Simulation summary

| compound | symmetry | system | method | remark | result |
|---|---|---|---|---|---|
| trigonal Mg3Cd3S2Se4 | P-3m1, trigonal | - | PET-OMat-S (machine-learned potential) | - | volume per atom 21.4 A^3/atom |
| rhombohedral Mo2VTi2 | R-3m, rhombohedral | - | PBEsol+DMFT | - | maximum long-time d-shell magnetic moment in the paramagnetic phase 0.243 μB; instantaneous d-shell moment (maximum over sites) 1.909 μB; quasiparticle mass renormalisation 1.196 |
| cubic InLuRbFrI6 | F-43m, cubic | - | r2SCAN+D4 | doubtful: the cell and its end members may not have kept one structure | excess enthalpy over a mechanical mixture of Fm-3m Fr2LuInI6 and Fm-3m Rb2LuInI6 0.156 meV/atom |
| cubic AlGaRu2 | Fm-3m, cubic | keeping the Co2GaAl lattice | LDA | - | density of states within about 0.2 eV of the Fermi energy 0.635 states/eV per atom; avg. Fermi velocity v_F 6.161 10⁵ m/s |
| trigonal Ga3Sr3Ge2SbO14 | P321, trigonal | +3% biaxial strain parallel to (0001) | r²SCAN | without LO-TO splitting | highest-frequency Γ mode without LO–TO splitting 811 cm⁻¹ |
| trigonal Zn2Cd2SrBa | P-3m1, trigonal | - | GGA-PBEsol | - | C44 8.52 GPa; direction-averaged ω_p 4.548 eV; ω_p (basal plane) 4.959 eV; c-axis Drude plasma frequency 3.584 eV; product of resistivity and electron mean free path, averaged over directions 13.63 10⁻¹⁶ Ω m²; ρ_0λ within the basal plane 12.10 10⁻¹⁶ Ω m² |
| rhombohedral ZnCdTe2 | R3m, rhombohedral | - | HSE | - | calculated direct gap E_g,dir 1.632 eV |
| trigonal SnHf2S6 | P-3m1, trigonal | - | optB88-vdW | without LO-TO splitting | highest-frequency Γ mode without LO–TO splitting 348 cm⁻¹ |
| trigonal HfGa2CdO6 | P-3m1, trigonal | - | rVV10 | - | C33 245.7 GPa; C44 62.36 GPa; Poisson's ratio (Voigt–Reuss–Hill average) 0.352 |
| monoclinic Pt5Pd | C2/m, monoclinic | - | r²SCAN | - | theoretical density 19.69 g/cm^3; ⟨d_NN⟩ 2.766 Å; cell parameter a 12.12 Å; b-axis length 2.776 Å; unit-cell edge length c 5.569 Å; conventional unit cell angle β 103.1 deg |
| NaInTe2 | C2 | - | GGA-PBEsol | - | polycrystalline transverse sound velocity 1.477 km/s; θ_D from the mean sound velocity 154.6 K |
| orthorhombic Ni4YSi | Cmmm, orthorhombic | - | r2SCAN+rVV10 | - | density of states within about 0.2 eV of the Fermi energy 0.585 states/eV per atom |